Relaxed structures from a DFT study of Y on Al's site next to a vacancy of N in AlN (P63mc)

They can include metastable forms and reference structures, such as a clean host or a free molecule. Learned potentials proposed many of the starting structures, and made any amorphous part.

A periodic cell (Al149N149Y, charge +1), relaxed in DD-r2SCAN (23.6% exact exchange):
299
Lattice="15.468 0 0 -7.734 13.3956 0 0 0 14.8518" pbc="T T T"
Al 1.54 9.835 -0.001
Al 7.738 9.835 -0.001
Al 3.092 12.506 -0.001
Al 6.186 12.506 -0.001
N 2.914 7.255 1.828
N 6.365 7.255 1.828
N 3.09 1.738 1.874
N 6.188 1.737 1.874
N 0.005 1.79 1.89
N 9.273 1.79 1.89
N 12.373 1.79 1.889
N -1.543 4.465 1.891
N 1.586 4.477 1.888
N 7.692 4.477 1.888
N 10.821 4.465 1.891
N -3.095 7.144 1.888
N -0.046 7.149 1.886
N 9.324 7.149 1.886
N -4.637 9.823 1.888
N -1.553 9.823 1.888
N 4.639 9.827 1.892
N 1.522 9.86 1.889
N 7.756 9.86 1.889
N -6.185 12.501 1.887
N -3.095 12.487 1.886
N -0.005 12.501 1.887
N 3.091 12.511 1.891
N 6.187 12.511 1.891
Y 4.639 6.114 2.359
Al 1.532 0.872 2.478
Al 4.639 0.857 2.475
Al 7.746 0.872 2.478
Al 10.828 0.899 2.475
Al 13.918 0.899 2.475
Al 3.057 3.471 2.469
Al 6.221 3.47 2.469
Al 0 3.572 2.475
Al 9.278 3.572 2.475
Al 12.373 3.571 2.475
Al -1.566 6.252 2.48
Al 1.482 6.282 2.48
Al 7.797 6.282 2.48
Al 10.844 6.252 2.48
Al -3.095 8.929 2.474
Al -0.009 8.938 2.473
Al 9.288 8.938 2.473
Al 3.059 8.981 2.48
Al 6.22 8.981 2.48
Al -4.643 11.602 2.474
Al -1.547 11.602 2.474
Al 1.541 11.626 2.479
Al 4.639 11.619 2.476
Al 7.737 11.626 2.479
N 3.111 3.578 4.348
N 6.167 3.578 4.347
N 1.549 0.897 4.365
N 4.639 0.891 4.363
N 7.729 0.898 4.365
N 10.824 0.899 4.365
N 13.922 0.899 4.365
N 0.009 3.578 4.363
N 9.269 3.578 4.363
N 12.373 3.575 4.364
N -1.549 6.251 4.37
N 1.547 6.258 4.369
N 7.732 6.258 4.369
N 10.827 6.251 4.37
N -3.095 8.93 4.366
N 0 8.932 4.366
N 3.09 8.936 4.373
N 6.188 8.936 4.373
N 9.279 8.932 4.366
N -4.642 11.61 4.365
N -1.548 11.61 4.365
N 1.544 11.617 4.37
N 4.639 11.614 4.367
N 7.734 11.617 4.37
N 4.639 6.249 4.541
Al -0.001 1.789 4.952
Al 3.095 1.777 4.959
Al 6.183 1.777 4.959
Al 9.279 1.789 4.952
Al 12.373 1.789 4.951
Al -1.548 4.467 4.951
Al 1.547 4.475 4.955
Al 4.639 4.452 5.029
Al 7.731 4.475 4.955
Al 10.826 4.467 4.951
Al -3.095 7.146 4.955
Al -0.007 7.149 4.959
Al 9.285 7.149 4.959
Al 3.078 7.163 5.002
Al 6.2 7.163 5.002
Al -4.641 9.823 4.951
Al -1.549 9.823 4.951
Al 1.542 9.831 4.957
Al 4.639 9.829 4.958
Al 7.736 9.831 4.957
Al -6.187 12.503 4.955
Al -3.095 12.496 4.953
Al -0.003 12.503 4.955
Al 3.092 12.508 4.952
Al 6.186 12.508 4.952
N 0 1.788 6.84
N 3.092 1.79 6.844
N 6.186 1.79 6.844
N 9.278 1.788 6.84
N 12.373 1.788 6.84
N -1.546 4.465 6.84
N 1.554 4.466 6.846
N 7.724 4.466 6.846
N 10.824 4.465 6.84
N -3.095 7.145 6.843
N -0.002 7.144 6.847
N 9.28 7.144 6.847
N -4.641 9.824 6.84
N -1.548 9.824 6.84
N 1.544 9.828 6.847
N 7.734 9.828 6.847
N -6.187 12.505 6.842
N -3.095 12.504 6.841
N -0.003 12.505 6.842
N 3.092 12.506 6.841
N 6.186 12.506 6.841
N 4.639 4.446 6.893
N 3.078 7.155 6.882
N 6.2 7.155 6.882
N 4.639 9.824 6.851
Al 1.542 0.892 7.427
Al 4.639 0.89 7.429
Al 7.736 0.892 7.427
Al 10.827 0.895 7.426
Al 13.919 0.895 7.425
Al -0.002 3.572 7.426
Al 9.28 3.572 7.426
Al 12.373 3.572 7.425
Al -1.55 6.251 7.427
Al 1.539 6.253 7.446
Al 4.639 6.257 7.43
Al 7.739 6.253 7.446
Al 10.828 6.251 7.427
Al -3.095 8.931 7.426
Al -0.003 8.933 7.428
Al 3.089 8.941 7.446
Al 6.189 8.941 7.446
Al 9.281 8.933 7.428
Al -4.642 11.608 7.426
Al -1.548 11.608 7.426
Al 1.546 11.614 7.426
Al 4.639 11.615 7.426
Al 7.732 11.614 7.426
Al 3.087 3.566 7.457
Al 6.192 3.566 7.457
N 1.544 0.892 9.316
N 4.639 0.89 9.318
N 7.734 0.892 9.316
N 10.826 0.895 9.316
N 13.92 0.895 9.316
N -0.002 3.571 9.315
N 3.091 3.569 9.345
N 6.187 3.569 9.345
N 9.28 3.571 9.316
N 12.373 3.572 9.315
N -1.549 6.25 9.317
N 1.544 6.25 9.336
N 4.639 6.249 9.334
N 7.734 6.25 9.336
N 10.827 6.25 9.317
N -3.095 8.93 9.316
N -0.002 8.931 9.317
N 3.092 8.932 9.335
N 6.186 8.932 9.335
N 9.28 8.931 9.317
N -4.642 11.608 9.315
N -1.548 11.608 9.315
N 1.546 11.611 9.316
N 4.639 11.614 9.316
N 7.732 11.611 9.316
Al -0.004 1.785 9.9
Al 3.09 1.775 9.903
Al 6.188 1.775 9.903
Al 9.282 1.785 9.9
Al 12.373 1.787 9.9
Al -1.55 4.465 9.9
Al 1.536 4.463 9.906
Al 4.639 4.468 9.918
Al 7.742 4.463 9.906
Al 10.828 4.465 9.9
Al -3.095 7.144 9.899
Al -0.007 7.147 9.902
Al 3.094 7.145 9.912
Al 6.184 7.145 9.912
Al 9.285 7.147 9.902
Al -4.641 9.822 9.9
Al -1.549 9.822 9.9
Al 1.541 9.827 9.901
Al 4.639 9.832 9.904
Al 7.737 9.827 9.901
Al -6.189 12.5 9.898
Al -3.095 12.496 9.898
Al -0.001 12.5 9.898
Al 3.093 12.505 9.9
Al 6.186 12.505 9.9
N -0.002 1.785 11.792
N 3.091 1.772 11.792
N 6.187 1.772 11.792
N 9.28 1.785 11.792
N 12.373 1.786 11.792
N -1.549 4.464 11.792
N 1.538 4.46 11.794
N 4.639 4.464 11.836
N 7.74 4.46 11.794
N 10.827 4.464 11.792
N -3.095 7.144 11.788
N -0.006 7.146 11.79
N 3.098 7.14 11.82
N 6.18 7.14 11.82
N 9.284 7.146 11.79
N -4.641 9.821 11.79
N -1.549 9.821 11.79
N 1.541 9.825 11.789
N 4.639 9.831 11.789
N 7.737 9.825 11.789
N -6.188 12.498 11.788
N -3.095 12.495 11.789
N -0.002 12.498 11.788
N 3.092 12.504 11.791
N 6.186 12.504 11.791
Al 3.072 3.553 12.349
Al 6.206 3.553 12.349
Al 1.538 0.883 12.37
Al 4.639 0.878 12.368
Al 7.74 0.883 12.37
Al 10.828 0.892 12.375
Al 13.918 0.892 12.375
Al -0.01 3.568 12.377
Al 9.288 3.568 12.377
Al 12.373 3.571 12.375
Al 1.532 6.248 12.364
Al 7.746 6.248 12.364
Al -1.552 6.25 12.372
Al 4.639 6.255 12.404
Al 10.83 6.25 12.372
Al -3.095 8.928 12.373
Al -0.003 8.931 12.375
Al 3.091 8.946 12.364
Al 6.187 8.946 12.364
Al 9.281 8.931 12.375
Al -4.643 11.604 12.372
Al -1.547 11.604 12.372
Al 1.546 11.61 12.372
Al 4.639 11.616 12.376
Al 7.732 11.61 12.372
N 1.525 6.242 14.248
N 7.753 6.242 14.249
N 3.092 8.953 14.247
N 6.187 8.953 14.247
N 1.537 0.883 14.261
N 4.639 0.88 14.261
N 7.741 0.883 14.261
N 10.827 0.895 14.267
N 13.919 0.895 14.267
N 3.07 3.539 14.253
N 6.208 3.539 14.254
N -0.002 3.57 14.272
N 9.28 3.57 14.272
N 12.373 3.572 14.268
N -1.554 6.247 14.262
N 10.832 6.247 14.262
N -3.095 8.928 14.265
N 0 8.929 14.267
N 9.278 8.93 14.267
N -4.644 11.605 14.264
N -1.546 11.605 14.264
N 1.547 11.614 14.262
N 4.639 11.616 14.268
N 7.731 11.614 14.262
N 4.639 6.227 14.387
Al 4.639 4.375 14.699
Al 3.084 1.747 14.834
Al 6.194 1.747 14.834
Al -0.004 1.782 14.848
Al 9.282 1.782 14.849
Al 12.373 1.787 14.849
Al -1.551 4.466 14.849
Al 1.538 4.467 14.838
Al 7.74 4.467 14.838
Al 10.83 4.466 14.849
Al -3.095 7.143 14.849
Al -0.018 7.146 14.847
Al 9.296 7.146 14.847
Al 3.026 7.187 14.82
Al 6.252 7.187 14.82
Al -4.64 9.82 14.85
Al -1.55 9.82 14.85
Al 4.639 9.833 14.848
Al -6.191 12.494 14.848
Al -3.095 12.486 14.847
Al 0.001 12.494 14.848

A periodic cell (Al149N149Y, net moment 1 μB), relaxed in DD-r2SCAN (23.6% exact exchange):
299
Lattice="15.468 0 0 -7.734 13.3956 0 0 0 14.8518" pbc="T T T"
Al -0.013 1.801 0.003
Al 6.196 1.797 0.006
Al 9.28 1.786 0
Al 12.367 1.792 0.001
Al -1.54 4.459 0.006
Al 1.551 4.461 0
Al 4.643 4.463 -0.001
Al 7.729 4.451 0.006
Al 10.838 4.491 0.003
Al 0.025 7.13 0.007
Al 3.099 7.142 0
Al 9.234 7.111 0.003
Al 1.555 9.82 0.006
Al 4.621 9.827 0.003
Al -0.018 12.48 0.003
Al 3.084 12.506 0.001
Al -3.089 12.559 0.003
Al -2.992 7.161 0.05
Al -1.509 9.727 0.053
N -0.003 1.787 1.894
N 3.094 1.785 1.889
N 6.189 1.787 1.896
N 9.28 1.787 1.89
N 12.371 1.789 1.891
N -1.54 4.459 1.896
N 1.55 4.462 1.892
N 4.643 4.463 1.891
N 7.734 4.462 1.896
N 10.827 4.468 1.891
N -3.077 7.108 1.942
N 0.008 7.139 1.9
N 3.098 7.143 1.892
N 6.189 7.144 1.889
N 9.279 7.142 1.895
N -1.506 9.828 1.945
N 1.555 9.821 1.896
N 4.638 9.826 1.894
N 7.73 9.822 1.89
N -6.188 12.506 1.89
N -3.092 12.505 1.895
N -0.003 12.502 1.891
N 3.09 12.504 1.891
N 6.185 12.504 1.89
N -4.633 9.819 2.049
Al 1.546 0.894 2.476
Al 4.641 0.895 2.48
Al 7.735 0.893 2.475
Al 10.826 0.894 2.475
Al 13.918 0.894 2.475
Al 0.005 3.568 2.48
Al 3.097 3.57 2.475
Al 6.188 3.572 2.48
Al 9.282 3.571 2.475
Al 12.375 3.574 2.477
Al -1.528 6.235 2.505
Al 1.557 6.245 2.48
Al 4.644 6.249 2.475
Al 7.732 6.249 2.48
Al 10.825 6.248 2.491
Al -3.071 8.918 2.496
Al 0.024 8.922 2.506
Al 3.099 8.928 2.48
Al 6.186 8.931 2.476
Al 9.276 8.931 2.505
Al -4.643 11.614 2.505
Al -1.545 11.613 2.492
Al 1.545 11.608 2.477
Al 4.638 11.611 2.475
Al 7.735 11.609 2.473
N 1.545 0.896 4.367
N 4.642 0.896 4.37
N 7.736 0.893 4.366
N 10.827 0.893 4.366
N 13.919 0.894 4.365
N 0.003 3.57 4.369
N 3.096 3.571 4.365
N 6.188 3.572 4.369
N 9.282 3.57 4.366
N 12.375 3.572 4.367
N -1.535 6.242 4.388
N 1.554 6.247 4.369
N 4.642 6.249 4.365
N 7.732 6.248 4.37
N 10.825 6.25 4.382
N -3.073 8.918 4.396
N 0.014 8.924 4.389
N 3.096 8.928 4.369
N 6.184 8.93 4.368
N 9.264 8.921 4.394
N -4.641 11.628 4.394
N -1.547 11.613 4.382
N 1.547 11.609 4.367
N 4.638 11.611 4.366
N 7.733 11.61 4.368
Al -0.002 1.785 4.95
Al 3.093 1.787 4.95
Al 6.186 7.144 4.95
Al -4.637 9.821 4.927
Al 6.185 12.504 4.948
Al 6.19 1.786 4.951
Al 9.281 1.786 4.952
Al 12.373 1.786 4.951
Al -1.544 4.457 4.958
Al 1.55 4.462 4.952
Al 4.641 4.464 4.951
Al 7.735 4.463 4.951
Al 10.827 4.462 4.954
Al -3.088 7.138 4.961
Al 0.011 7.138 4.962
Al 3.098 7.143 4.952
Al 9.276 7.141 4.963
Al -1.539 9.821 4.961
Al 1.556 9.825 4.958
Al 4.64 9.825 4.95
Al 7.728 9.824 4.958
Al -6.191 12.507 4.958
Al -3.093 12.509 4.963
Al 0.003 12.505 4.954
Al 3.093 12.504 4.951
N -0.003 1.786 6.84
N 3.093 1.788 6.839
N 6.189 1.786 6.842
N 9.28 1.786 6.843
N 12.372 1.786 6.842
N -1.547 4.459 6.845
N 1.548 4.463 6.842
N 4.641 4.465 6.841
N 7.735 4.463 6.842
N 10.827 4.46 6.842
N 0.007 7.14 6.847
N 3.096 7.144 6.842
N 6.185 7.143 6.839
N -4.642 9.824 6.837
N 1.552 9.827 6.845
N 4.638 9.826 6.84
N 7.728 9.826 6.848
N -6.193 12.506 6.848
N 0.004 12.505 6.842
N 3.092 12.505 6.842
N 6.181 12.506 6.837
N -3.092 7.14 6.854
N 9.277 7.141 6.851
N -1.543 9.823 6.854
N -3.093 12.507 6.851
Al 1.545 0.898 7.422
Al 4.64 0.898 7.424
Al 7.735 0.893 7.429
Al 10.826 0.894 7.428
Al 13.918 0.894 7.424
Al 0.001 3.57 7.426
Al 3.095 3.572 7.426
Al 6.187 3.572 7.424
Al 9.281 3.571 7.428
Al 12.373 3.57 7.429
Al -1.541 6.246 7.42
Al 1.552 6.248 7.428
Al 7.729 6.249 7.424
Al 10.825 6.245 7.419
Al 4.641 6.25 7.426
Al -3.099 8.933 7.421
Al 0.007 8.927 7.42
Al 3.096 8.93 7.426
Al 6.182 8.929 7.422
Al 9.28 8.933 7.419
Al -4.643 11.609 7.42
Al -1.543 11.614 7.419
Al 1.547 11.612 7.429
Al 4.638 11.611 7.425
Al 7.726 11.614 7.42
N 1.544 0.903 9.309
N 4.64 0.901 9.311
N 7.734 0.892 9.32
N 10.825 0.894 9.32
N 13.916 0.897 9.315
N 0.001 3.573 9.315
N 3.095 3.573 9.317
N 6.187 3.572 9.314
N 9.281 3.572 9.32
N 12.372 3.574 9.32
N -1.538 6.246 9.306
N 1.552 6.248 9.317
N 4.64 6.25 9.317
N 7.726 6.248 9.311
N 10.825 6.245 9.304
N -3.103 8.935 9.328
N 0.008 8.925 9.307
N 3.092 8.929 9.316
N 6.176 8.928 9.309
N 9.274 8.932 9.319
N -4.645 11.614 9.319
N -1.543 11.614 9.305
N 1.544 11.61 9.321
N 4.635 11.611 9.316
N 7.722 11.616 9.305
Al -0.004 1.789 9.898
Al 3.092 1.788 9.899
Al 6.187 1.788 9.899
Al 9.279 1.787 9.905
Al 12.371 1.788 9.903
Al -1.546 4.463 9.898
Al 1.548 4.463 9.901
Al 4.641 4.465 9.9
Al 7.732 4.464 9.899
Al 10.826 4.467 9.906
Al -3.091 7.129 9.864
Al 0.005 7.141 9.894
Al 3.096 7.144 9.901
Al 6.185 7.145 9.899
Al 9.277 7.135 9.881
Al -4.657 9.833 9.904
Al -1.533 9.828 9.865
Al 1.548 9.823 9.899
Al 4.635 9.825 9.899
Al 7.717 9.831 9.88
Al -6.203 12.514 9.88
Al -3.087 12.51 9.881
Al -0.003 12.503 9.907
Al 3.09 12.504 9.903
Al 6.179 12.507 9.9
N -3.079 7.117 11.747
N -1.519 9.823 11.749
N -0.01 1.794 11.787
N 3.092 1.786 11.791
N 6.191 1.789 11.788
N 9.277 1.788 11.797
N 12.367 1.792 11.794
N -1.546 4.463 11.789
N 1.548 4.463 11.792
N 4.642 4.464 11.791
N 7.733 4.46 11.788
N 10.827 4.476 11.803
N 0.006 7.14 11.786
N 3.096 7.144 11.792
N 6.187 7.146 11.791
N 9.277 7.124 11.763
N -4.672 9.842 11.83
N 1.548 9.823 11.789
N 4.628 9.828 11.787
N 7.697 9.838 11.761
N -6.218 12.527 11.761
N -3.078 12.516 11.763
N -0.01 12.496 11.803
N 3.085 12.505 11.795
N 6.174 12.51 11.791
Al -3.058 8.907 12.25
Al 9.205 8.903 12.327
Al -4.655 11.688 12.327
Al 1.535 0.907 12.375
Al 4.646 0.901 12.372
Al 7.73 0.89 12.378
Al 10.823 0.895 12.378
Al 13.915 0.899 12.376
Al -0.001 3.574 12.376
Al 3.095 3.572 12.376
Al 6.188 3.571 12.376
Al 9.281 3.577 12.378
Al 12.374 3.578 12.377
Al -1.536 6.244 12.367
Al 1.552 6.248 12.375
Al 4.641 6.25 12.376
Al 7.729 6.242 12.372
Al 10.836 6.271 12.375
Al 0.011 8.924 12.368
Al 3.091 8.93 12.376
Al 6.168 8.933 12.375
Al -1.56 11.592 12.375
Al 1.541 11.607 12.378
Al 4.632 11.612 12.376
Al 7.722 11.616 12.367
N 9.086 8.822 14.186
N -4.645 11.833 14.186
N 1.524 0.934 14.265
N 4.661 0.93 14.263
N 7.729 0.879 14.271
N 10.823 0.895 14.268
N 13.912 0.9 14.268
N -0.001 3.579 14.267
N 3.097 3.575 14.266
N 6.19 3.57 14.267
N 9.29 3.583 14.271
N 12.374 3.583 14.27
N -1.514 6.236 14.261
N 1.56 6.244 14.267
N 4.639 6.247 14.266
N 7.712 6.214 14.263
N 10.863 6.322 14.28
N 0.03 8.909 14.261
N 3.087 8.927 14.267
N 6.14 8.93 14.265
N -1.591 11.542 14.28
N 1.537 11.604 14.271
N 4.63 11.613 14.268
N 7.728 11.613 14.262
Y -4.478 9.73 14.65
Al 3.092 1.792 14.847
Al 6.181 7.143 14.847
Al 7.684 9.817 14.847
Al -6.207 12.549 14.847
Al 6.179 12.507 14.849

A periodic cell (Al149N149Y, charge -1, net moment 2 μB), relaxed in DD-r2SCAN (23.6% exact exchange):
299
Lattice="15.468 0 0 -7.734 13.3956 0 0 0 14.8518" pbc="T T T"
Al -0.016 1.807 0.004
Al 6.199 1.802 0.005
Al 9.284 1.784 0.004
Al 12.373 1.784 0.002
Al 7.726 4.446 0.005
Al 10.823 4.449 0.008
Al -1.558 4.473 0.003
Al 1.538 4.472 -0.001
Al 4.636 4.467 -0.001
Al 3.082 7.148 -0.001
Al -0.016 7.153 0.001
Al 1.534 9.828 0.003
Al 4.614 9.826 0.004
Al 0.011 12.514 0.008
Al 3.095 12.504 0.002
N -0.005 1.789 1.896
N 3.092 1.79 1.891
N 6.191 1.791 1.898
N 9.283 1.784 1.896
N 12.374 1.783 1.894
N -1.545 4.457 1.895
N 1.544 4.466 1.892
N 4.639 4.466 1.892
N 7.731 4.458 1.898
N 10.822 4.451 1.9
N -3.091 7.1 1.931
N -0.001 7.144 1.896
N 3.091 7.145 1.892
N 6.183 7.143 1.891
N 9.274 7.136 1.894
N -1.507 9.842 1.931
N 1.554 9.826 1.895
N 4.635 9.825 1.896
N 7.725 9.82 1.893
N -6.189 12.511 1.893
N -3.09 12.512 1.894
N 0.01 12.514 1.9
N 3.096 12.504 1.894
N 6.188 12.502 1.892
N -4.646 9.826 2.091
Al 1.545 0.896 2.475
Al 4.641 0.897 2.477
Al 7.736 0.897 2.481
Al 10.828 0.892 2.478
Al 13.921 0.891 2.476
Al -0.001 3.572 2.478
Al 3.091 3.574 2.474
Al 6.184 3.573 2.48
Al 9.278 3.567 2.481
Al 12.374 3.571 2.478
Al -1.544 6.24 2.486
Al 7.73 6.248 2.477
Al 10.823 6.242 2.481
Al 1.544 6.252 2.474
Al 4.637 6.252 2.474
Al -3.07 8.916 2.465
Al 0.01 8.933 2.486
Al 3.093 8.931 2.478
Al 6.183 8.93 2.475
Al 9.271 8.924 2.507
Al -4.64 11.621 2.507
Al -1.541 11.617 2.481
Al 1.547 11.61 2.478
Al 4.641 11.61 2.476
Al 7.739 11.606 2.472
N 1.544 0.898 4.368
N 4.641 0.901 4.369
N 7.735 0.897 4.371
N 10.827 0.892 4.37
N 13.92 0.892 4.367
N 0.001 3.571 4.369
N 3.092 3.574 4.366
N 6.184 3.573 4.37
N 9.278 3.569 4.371
N 12.375 3.569 4.369
N -1.537 6.241 4.378
N 1.55 6.249 4.366
N 7.727 6.246 4.369
N 10.82 6.245 4.378
N 4.638 6.251 4.366
N -3.07 8.916 4.383
N 0.014 8.926 4.378
N 3.095 8.929 4.369
N 6.181 8.93 4.368
N 9.257 8.916 4.397
N -4.64 11.637 4.397
N -1.546 11.618 4.378
N 1.549 11.61 4.369
N 4.64 11.61 4.367
N 7.734 11.609 4.369
Al 3.092 1.788 4.949
Al -3.09 7.139 4.946
Al 6.184 7.143 4.949
Al -4.635 9.82 4.904
Al -1.541 9.822 4.946
Al 6.187 12.502 4.949
Al -0.002 1.787 4.95
Al 6.188 1.788 4.952
Al 9.281 1.785 4.955
Al 12.374 1.785 4.952
Al -1.546 4.461 4.954
Al 1.546 4.465 4.95
Al 4.638 4.466 4.951
Al 7.732 4.463 4.952
Al 10.826 4.462 4.951
Al 0.004 7.142 4.953
Al 3.093 7.144 4.95
Al 9.274 7.137 4.961
Al 1.551 9.824 4.954
Al 4.639 9.824 4.95
Al 7.728 9.822 4.959
Al -6.19 12.508 4.959
Al -3.091 12.511 4.961
Al 0.002 12.505 4.951
Al 3.094 12.503 4.952
N -0.003 1.787 6.841
N 3.092 1.789 6.839
N 6.188 1.788 6.842
N 9.281 1.785 6.844
N 12.373 1.785 6.843
N -1.548 4.46 6.842
N 1.546 4.465 6.842
N 4.638 4.466 6.842
N 7.732 4.463 6.842
N 10.827 4.458 6.84
N -3.093 7.139 6.841
N 0.004 7.141 6.84
N 3.093 7.144 6.842
N 6.183 7.143 6.839
N 9.276 7.139 6.849
N -4.642 9.824 6.821
N -1.543 9.825 6.841
N 1.551 9.826 6.842
N 4.638 9.825 6.841
N 7.727 9.825 6.849
N -6.192 12.507 6.849
N -3.092 12.508 6.849
N 0.005 12.506 6.84
N 3.094 12.503 6.843
N 6.183 12.504 6.839
Al 1.546 0.897 7.424
Al 4.639 0.897 7.425
Al 7.734 0.893 7.427
Al 10.827 0.893 7.428
Al 13.92 0.893 7.426
Al -0.001 3.572 7.426
Al 3.092 3.573 7.427
Al 6.186 3.572 7.426
Al 9.28 3.572 7.427
Al 12.373 3.571 7.427
Al -1.545 6.249 7.418
Al 7.729 6.249 7.425
Al 10.828 6.247 7.417
Al 1.547 6.251 7.427
Al 4.639 6.251 7.427
Al -3.1 8.933 7.411
Al 0.002 8.929 7.418
Al 3.093 8.93 7.426
Al 6.183 8.929 7.424
Al 9.285 8.933 7.417
Al -4.641 11.603 7.417
Al -1.543 11.611 7.417
Al 1.547 11.611 7.427
Al 4.639 11.61 7.426
Al 7.729 11.612 7.423
N 1.545 0.902 9.31
N 4.639 0.901 9.31
N 7.734 0.893 9.316
N 10.827 0.893 9.318
N 13.919 0.894 9.316
N -0.001 3.574 9.315
N 3.092 3.574 9.317
N 6.185 3.573 9.315
N 9.28 3.571 9.316
N 12.373 3.571 9.316
N -1.541 6.248 9.303
N 1.548 6.25 9.316
N 7.726 6.247 9.31
N 10.827 6.245 9.3
N 4.638 6.251 9.317
N -3.102 8.935 9.308
N 0.005 8.926 9.303
N 3.091 8.929 9.315
N 6.178 8.927 9.31
N 9.28 8.931 9.315
N -4.642 11.609 9.315
N -1.542 11.612 9.3
N 1.546 11.61 9.316
N 4.638 11.61 9.316
N 7.726 11.614 9.306
Al -0.003 1.789 9.901
Al 3.092 1.787 9.902
Al 6.187 1.787 9.901
Al 9.279 1.786 9.903
Al 12.373 1.788 9.904
Al -1.549 4.468 9.9
Al 1.545 4.466 9.903
Al 4.639 4.465 9.903
Al 7.732 4.464 9.901
Al 10.827 4.468 9.905
Al -3.093 7.141 9.878
Al -0.001 7.145 9.896
Al 3.091 7.145 9.903
Al 6.185 7.144 9.902
Al 9.281 7.135 9.883
Al -4.644 9.825 9.923
Al -1.544 9.824 9.878
Al 1.543 9.823 9.9
Al 4.636 9.823 9.901
Al 7.725 9.827 9.885
Al -6.195 12.508 9.885
Al -3.086 12.506 9.883
Al -0.003 12.501 9.905
Al 3.091 12.502 9.904
Al 6.184 12.504 9.903
N -3.082 7.122 11.749
N -1.522 9.824 11.749
N -0.008 1.794 11.789
N 3.092 1.789 11.793
N 6.192 1.791 11.788
N 9.281 1.786 11.792
N 12.371 1.787 11.793
N -1.549 4.463 11.789
N 1.544 4.467 11.793
N 4.638 4.466 11.793
N 7.731 4.458 11.788
N 10.827 4.466 11.792
N 0 7.144 11.787
N 3.09 7.145 11.793
N 6.183 7.144 11.793
N 9.275 7.116 11.76
N -4.669 9.839 11.834
N 1.547 9.825 11.789
N 4.629 9.826 11.789
N 7.703 9.832 11.763
N -6.211 12.524 11.763
N -3.072 12.521 11.76
N -0.001 12.502 11.792
N 3.091 12.504 11.793
N 6.18 12.506 11.793
Al 9.223 8.895 12.342
Al -4.639 11.676 12.342
Al 1.538 0.903 12.378
Al 4.646 0.9 12.377
Al 7.733 0.891 12.379
Al 10.826 0.894 12.378
Al 13.919 0.895 12.377
Al -0.006 3.577 12.378
Al 3.09 3.575 12.379
Al 6.186 3.572 12.378
Al 9.281 3.573 12.379
Al 12.371 3.575 12.378
Al 7.73 6.242 12.377
Al -1.55 6.251 12.372
Al 1.541 6.254 12.379
Al 4.636 6.252 12.379
Al 10.834 6.264 12.386
Al -3.056 8.908 12.389
Al -0.001 8.933 12.372
Al 3.086 8.932 12.378
Al 6.174 8.932 12.378
Al -1.556 11.597 12.386
Al 1.542 11.61 12.378
Al 4.637 11.61 12.377
Al 7.734 11.609 12.369
N 9.06 8.796 14.184
N -4.635 11.867 14.184
N 1.52 0.943 14.267
N 7.742 0.903 14.271
N 10.829 0.892 14.269
N 13.917 0.894 14.269
N 4.662 0.95 14.265
N -0.012 3.586 14.268
N 3.086 3.585 14.268
N 6.181 3.575 14.268
N 9.275 3.559 14.271
N 12.373 3.565 14.27
N -1.55 6.247 14.262
N 7.695 6.204 14.265
N 10.805 6.211 14.275
N 1.536 6.257 14.27
N 4.625 6.251 14.268
N 0.002 8.935 14.262
N 3.075 8.933 14.268
N 6.13 8.928 14.267
N -1.523 11.648 14.275
N 1.552 11.614 14.27
N 4.637 11.612 14.269
N 7.735 11.608 14.265
Y -4.48 9.73 14.692
Al 3.09 1.797 14.846
Al 6.176 7.141 14.846
Al 9.238 7.092 14.843
Al -3.095 7.184 14.847
Al -1.582 9.804 14.847
Al 7.686 9.805 14.846
Al -6.196 12.553 14.846
Al -3.07 12.565 14.843
Al 6.189 12.501 14.85
